Simulation summary

## F on O's site in amorphous InGaZnO4 of low density (4.75 g/cm³), mean over sites
HISS results
remark: a learned potential made the glass; not checked against measurements; the sites that gave a value needn't be typical
reaction energy of filling the O vacancy (negative if favourable) (from ½F2, charge +2 when empty and +1 when filled, Fermi level at the conduction band minimum): -5.67 eV